Computed values

## amorphous In-Zn-O with In:Zn = 5:1, In atom (bonded to 6 O; 2.67 Å from the defect) at interstitial H (charge +1; as a hydroxyl; nearest metals In at 2.6 Å, In at 2.7 Å, In at 2.8 Å, In at 2.9 Å and In at 3.1 Å)
r2SCAN meta-GGA results
remark: not checked against measurements; a learned potential made the glass; without the cell's charged background, about 0.2 eV higher per unit of positive charge; with the core hole its sign may differ
initial-state indium 1s core-electron binding energy minus its mean value in the film without defects: -0.32 eV
In 1s binding energy shift in the initial-state approximation, relative to the same atom without the defect: -0.05 eV

## amorphous SiOₓ with x = 1.5 (modelled as Si44O66), reaction Si-Si + H2 → Si-H + H-Si of one molecule with one Si-Si bond, lowest found in a search over such bonds
PBE0-D3(BJ) on r²SCAN+rVV10 geometries results
remark: barely checked against measurements; the glass is a bond-switching model; probably about 0.2 eV too low, to judge by coupled cluster on molecules
transition-state energy relative to the gas-phase molecule and pristine glass: 1.76 eV

## Si3Ge in the P-4m2 structure with 0.521% substitution of Si by As (1.9×10²⁰ cm⁻³), ordered alloy, periodic array of neutral dopants, site beside 2 Si and 2 Ge, at the undoped r2SCAN lattice, site symmetry mm2, no spin-orbit coupling
r2SCAN meta-GGA results
remark: the same calculation in HSE06 missed its lab check; another form is close in energy, and other methods may prefer it; the sampled k-points may miss some valleys
Fermi level relative to the valence band maximum: 0.765 eV
optical effective mass of electrons m*_opt: 0.461 m_0
unscreened plasma energy ħω_p: 0.751 eV

## low-density amorphous structure of InGaZnO4 at 4.75 grams per cubic centimetre, metal atom (of those within 4 Å) whose 1s level changes most at an O vacancy (charge +2)
LAK on r²SCAN geometries results
remark: such values missed their lab check, which had only other elements; a learned potential made the glass; some sites aren't minima in HSE06; some sites include a lasting rearrangement of the glass
mean absolute ¹¹⁵In NQCC (C_Q) for 14 sites occupied by In: 326 MHz
minimum magnitude of the ¹¹⁵In quadrupolar coupling constant C_Q over 14 In sites: 171 MHz
largest ¹¹⁵In NMR quadrupolar coupling magnitude C_Q among 14 sites where the atom in question is indium: 594 MHz
1σ spread in the magnitude of C_Q(¹¹⁵In) across 14 In sites: 114 MHz
site-averaged magnitude of C_Q for ¹¹⁵In coordinated to 5 O (4 sites): 217 MHz

## corundum (aluminium oxide), aluminum interstitial, net spin 1 μB at charge 0 and 0 μB at charge -1, in a metastable form at charge 0
r²SCAN + one-dimensional multiphonon theory with HSE06 coupling results
remark: such values missed their lab check badly, and real capture can be far faster
electron-capture cross section of the 0 charge state at 300 K, direct multiphonon process: 3.7e-16 cm²

## H interstitial near the SiO2–Si(110) interface, 4.4 Å into the amorphous SiO2 from interface 1, bonded to 1 O at charge +1, bonded to 1 Si at charge -1, Fermi level at the VBM of Si, against H2 molecules
HISS results
remark: one site in one model; not checked against measurements
formation energy, charge state 0: 2.31 eV

## α-cristobalite SiO2(101) with 2.4 OSiMe3 and 2.4 OH per nm², etch step (*O)Si(CH3)3 + HF(g) + NH3(g) → *OH + NH3(g) + SiF(CH3)3(g) (HF breaking the last Si-O back bond, with NH3 as the proton's relay), 1.63 nm² cell
r²SCAN+rVV10 results
remark: this method missed its lab check on barriers
ΔE‡ relative to the adsorbed state: 1.12 eV
transition state energy with respect to the separated reactants: -0.44 eV
reverse barrier height referenced to the adsorbed products: 1.04 eV
overall energy barrier, desorption included (largest energy rise from any state to any later state): 1.16 eV

## gaseous Cr(CO)4(NH3), name: amminetetracarbonylchromium
ωB97M-V//ωB97X-D3(BJ) results
remark: not checked against measurements
vertical electron affinity: 0.71 eV
AEA: 0.93 eV
vertical electron detachment energy of the anion: 1.30 eV

## clean Y2O3(111) (bixbyite, space group Ia-3), surface Y atom (bonded to 5 O, and to F of the adsorbate; 1.2 Å below the adsorbate-free surface's top heavy atom) beside reacted hexafluoroacetylacetone (enol) (split into C5HF6O2 (on Y) and H (on O)), coverage 0.52 per nm²
PBEsol ΔSCF on r²SCAN+rVV10 geometries results
remark: its lab check passed, but had no case like this; other products may be lower; less sure for a transition metal in a compound
yttrium 3d5/2 core-electron binding energy shift (ΔCEBE) from the same level in the substrate: 0.21 eV

## MoP (molybdenum monophosphide) (space group P-6m2), nickel diffusing by the vacancy mechanism, on Mo's site, paired with a vacancy of Mo, rich limits set by the pure elements or spontaneous vacancies, ignoring other compounds
optB86b-vdW on r²SCAN geometries results
remark: the same calculation in r2SCAN missed its lab check; diffusion in real samples may be far faster
activation energy of diffusion with equilibrium vacancies, Mo-rich: 5.81 eV
activation energy of diffusion with equilibrium vacancies, P-rich: 4.44 eV

## amorphous indium gallium zinc oxide with an atomic ratio of In:Ga:Zn = 1:2:1, O atom (bonded to 2 In and 2 Zn at 2.00 to 2.30 Å), defect-free, quenched sample 6
r2SCAN meta-GGA results
remark: such values missed their lab check; a learned potential made the glass
¹⁷O quadrupole coupling C_Q (eQV_zz/h): 1.69 MHz
quadrupolar asymmetry parameter η_Q: 0.33

## unmodified TiN (100) surface, ordered monolayer of the phosphonic acid C11H23O3P (R-PO(OH)2 → RPO3H* + ½ H2, R = undec-10-enyl)
rev-vdW-DF2 results
remark: this kind of calculation missed its lab check
grafting density giving the lowest per-molecule energy (of 3.2, 3.74 and 4.48): 3.74 molecules/nm²

## Si2H6* → SiH3SiH2* + H* on the Si-terminated NiSi2(111) surface with 5.2 CH2CHCH2/nm² preadsorbed, 1.15 nm² cell
RPBE//rev-vdW-DF2 results
remark: the surface itself rearranges; the layer rearranges into a higher form than its reference, and a lower one may exist; the layer has a lower arrangement that the search missed; counts from the reactant's rearranged layer; the search may have missed a lower arrangement of the layer
reverse E_a relative to isolated adsorbed products: 1.63 eV

## hexafluorobutadiene adsorbed on Si(100)-(2×1), with one F on each dimer atom, coverage 0.85 per nm², intact
r²SCAN+rVV10 results
remark: not checked against measurements; at best metastable, as a reacted form is lower in r2SCAN+rVV10
ΔE_ads (negative means binding): -0.45 eV

## CuAu-I ordered InGaAs2 (space group P-4m2), arsenic antisite on the gallium site, net spin 0 μB at charge +2 and 1 μB at charge +1
DD-r²SCAN results
remark: such values missed their lab check
E_em^vert (e⁻ capture, initial q = +2): 0.27 eV
vertical optical transition energy for electron ionization at q = +1: 0.61 eV
vertical photoionization energy for hole emission from charge state +2: 0.38 eV

## breaking by OH⁻ in the presence of N(CH3)4⁺, in water, of the Si-Si bond of an edge SiHF-Si on a ten-atom silicon cage capped with H (a (100)-face cluster model of silicon), 3 further explicit waters, etchant at 1 mol/L, its parts already together, associative path
ωB97M-V/C-PCM//B3LYP-D4 results
remark: this method missed its lab check
relative Gibbs energy of the pre-reactive complex (25 °C, separated reactants as zero): 35.0 kJ/mol
relative Gibbs energy of intermediate 1 (adduct, 25 °C, separated reactants = 0): -40.1 kJ/mol
G(INT2) − G(separated reactants) at 25 °C (bond broken, new group on the center): -40.2 kJ/mol
ΔG(TS3, H transfer) vs. separated reactants at 25 °C: -31.4 kJ/mol
Gibbs free energy change from the separated reactants to the product complex at 25 °C: -106.2 kJ/mol

## hexafluoroacetylacetone (enol) adsorbed on bare monoclinic HfO2(001), coverage 0.95 per nm², intact
RPBE-D3//r²SCAN+rVV10 results
remark: not checked against measurements; the surface is metastable, as it has a lower form; at best metastable, as a reacted form is lower in r2SCAN+rVV10; a bond of the surface opens
ΔE_ads (negative means binding): -1.91 eV

## the reaction SiCl2N(CH3)2* → N(CH3)2* + SiCl2* on Ni/Si-terminated NiSi(010) (axes b < a < c)
rev-vdW-DF2 results
remark: this method missed its lab check
energy barrier for the surface reaction from the adsorbed initial state: 0.48 eV

## a single Ti adatom on Pt(111) under 1.5% of biaxial compression
transition-state theory on PBEsol with r²SCAN+rVV10's prefactor results
remark: not checked against measurements
per-path rate constant for hopping in the lowest-barrier direction at 25 °C: 3.2e+08 s⁻¹
per-path rate constant for hopping in the lowest-barrier direction at 100 °C: 2.1e+09 s⁻¹
per-path rate constant for hopping in the lowest-barrier direction at 250 °C: 1.9e+10 s⁻¹
per-path rate constant for hopping in the lowest-barrier direction at 400 °C: 6.2e+10 s⁻¹

## amorphous indium gallium zinc oxide with an atomic ratio of In:Ga:Zn = 1:3:6, O atom (bonded to 1 Ga and 2 Zn; 3.93 Å from the defect) at an O vacancy with one H 2.9 Å away (charge -1; as H on metal; the missing O was bonded to 1 Ga and 2 Zn; the metals nearest to the vacant site are Ga at 1.5 Å, Zn at 1.7 Å, Zn at 1.8 Å, Zn at 2.7 Å and Ga at 3.3 Å)
HSE06 on r²SCAN geometries results
remark: such values missed their lab check; a learned potential made the glass; metals trap two of the electrons, and in HSE06 such forms are almost never as stable as charge +1
¹⁷O quadrupole coupling C_Q (eQV_zz/h): 5.80 MHz

## palladium interstitial in amorphous Mo2C, relaxed from the largest voids, mean over sites
r2SCAN meta-GGA results
remark: a learned potential made the glass
Pd Bader charge at the local minimum: -0.50 e
Bader volume of Pd at rest: 15.4 Å3
local moment on the Pd atom at its resting site: 0 μB
nearest-neighbor distance of Pd in the relaxed structure: 2.18 Å

## NbAl3 (space group I4/mmm), Ni on Al's site, the lowest of the inequivalent sites
optB86b-vdW on r²SCAN geometries results
remark: not checked against measurements
solution energy of Ni relative to bulk Ni and bulk Al: 0.36 eV

## ZnO (zinc(II) oxide) (space group P6_3mc), wurtzite structure, under a constant hydrostatic pressure of 8 GPa, in tension along [0001], other stresses relaxed, stress and strain counted from the hydrostatic state
RPBE results
true tensile stress at 1% strain: 1.33 GPa
true tensile stress at 2.5% strain: 3.52 GPa
true tensile stress at 5% strain: 7.55 GPa
true tensile stress at 7.5% strain: 12.0 GPa
true tensile stress at 10% strain: 16.6 GPa
true tensile stress at 12.5% strain: 21.4 GPa

## H/Ge(100)-(2×1) (1 ML, one H per dimer atom), Hf atom (bonded to 4 Cl and H) of intact adsorbed HfCl4, coverage 0.78 per nm²
r²SCAN+rVV10 results
shortest Hf–Cl bond: 2.31 Å
longest Hf-Cl bond distance: 2.33 Å
r(Hf-H): 2.32 Å
vertical distance above the highest heavy atom of the adsorbate-free surface: 3.0 Å

## CH2C* → CH2* + C* on Al/Ru-terminated RuAl(110)
harmonic transition-state theory on optB88-vdW//rev-vdW-DF2 results
remark: the same calculation in rev-vdW-DF2 missed its lab check on barriers
log10(k_f/s⁻¹) at 200 °C: -4.1
log10(k_f/s⁻¹) at 300 °C: -1.2
log10(k_f/s⁻¹) at 400 °C: 0.9
lg(k_rev/s⁻¹) at 300 °C, site-normalised, unit coverages: -0.1

## reaction RuF5* + H* → RuF4* + HF* on Ru/Si-terminated CsCl-type RuSi(110) precovered with 10.3 H per nm², 0.97 nm² cell
r²SCAN+rVV10//rev-vdW-DF2 results
remark: the same calculation in rev-vdW-DF2 missed its lab check on clean surfaces' barriers; the layer rearranges into a higher form than its reference, and a lower one may exist; it may split as it lands; an adsorbed state may be short-lived; the barrier may be far too high, as the path may not begin at the reactant's lowest pose; the surface itself rearranges; a lower path, on which other bonds change too, may exist
ΔE‡ from the separately adsorbed reactants: 2.69 eV

## C diffusion along the Σ19 (116)[1-10] symmetric tilt grain boundary in bcc Mo
RPBE results
remark: the same calculation in r2SCAN missed its lab check
energy barrier for interstitial carbon migration parallel to [1-10]: 0.95 eV
energy barrier for interstitial carbon migration parallel to [33-1]: 3.11 eV

## HfO2 (polar orthorhombic Pca2₁) doped with Ba on 6.25% of the cation sublattice and charge-balanced by vacancies on 3.12% of O sites, (111) film at -2% biaxial strain, one quasi-random Hf30Ba2O62 cell, single domain, axis 1 the long one and 3 along the polarization as counted from fluorite
r2SCAN meta-GGA results
remark: not checked against measurements
piezoelectric modulus d33,f of a laterally clamped film along the surface normal: -12.66 pm/V

## Li and P co-doped wurtzite GaN (4.17% and 4.17% of cation sites, respectively), stress-free, one quasi-random Ga44Li2P2N48 cell, uniform polarization reversal through the layered hexagonal structure
DFT (PBEsol) results
remark: the same calculation in r2SCAN+rVV10 missed its lab check; real films switch at far lower fields
intrinsic coercive field from max. dE/dP along the path, forward switching: 37.2 MV/cm
backward intrinsic coercive field (maximum-slope estimate from the switching path): 39.5 MV/cm

## Ni2Al3 (space group P-3m1), helium interstitial migration, in the fastest direction, within the (001) plane, under 1 bar of He, as if the solution stayed dilute and no compound formed
r²SCAN + harmonic transition-state theory results
remark: not checked against measurements
base-10 logarithm of the permeability in atoms per meter per second at 100 °C: -39.2
base-10 logarithm of the permeability in atoms per meter per second at 400 °C: -14.2
base-10 logarithm of the permeability in atoms per meter per second at 800 °C: -2.6

## cadmium-doped GaAlAs2 (P-4m2) with [Cd_Al] = 1.4×10²¹ cm⁻³ (12.5% of that sublattice), ordered alloy, periodic array of neutral dopants, at the undoped r2SCAN lattice, no spin-orbit coupling
LAK on r²SCAN geometries results
remark: not checked against measurements
Fermi energy measured down from the top of the valence band in the dopant-free host with as many holes and a uniform neutralizing background: 0.284 eV

## gaseous NbF4(NEtMe), name: (ethylmethylamido)tetrafluoroniobium
ωB97M-V//ωB97X-D3(BJ) results
remark: not checked against measurements
vertical ionization energy: 9.94 eV
vertical electron affinity: 0.77 eV
AEA: 1.69 eV
vertical electron detachment energy of the anion: 2.24 eV